Relaxed structures from a DFT study of the gas-phase protolysis InF3 + CH3CH2OH → In(CH3CH2O)F2 + HF

They can include metastable forms and fragments. Learned potentials proposed many of the starting structures.

A free molecule (2 C, 2 F, 5 H, 1 In and 1 O atoms, singlet), relaxed in ωB97X-D3(BJ):
11
pbc="F F F"
In -0.698 -0.743 1.708
C 0.471 0.982 -0.744
H -0.388 1.351 -0.152
H 0.47 1.547 -1.689
H 1.405 1.213 -0.207
C 0.358 -0.514 -0.996
H -0.576 -0.737 -1.545
H 1.197 -0.857 -1.625
O 0.423 -1.28 0.205
F -0.467 -1.443 3.491
F -2.195 0.481 1.552

The reactants' complex (2 C, 3 F, 6 H, 1 In and 1 O atoms, singlet), relaxed in ωB97X-D3(BJ):
13
pbc="F F F"
In -0.556 -1.904 -0.468
F 0.947 -2.123 0.755
F -0.295 -2.482 -2.311
F -2.325 -1.836 0.322
C -0.115 1.063 1.142
H 0.364 1.776 1.829
H -0.09 0.074 1.626
H -1.161 1.369 0.993
C 0.636 1.046 -0.17
H 0.668 2.044 -0.634
H 1.661 0.665 -0.042
O -0.078 0.166 -1.087
H 0.346 0.143 -1.956
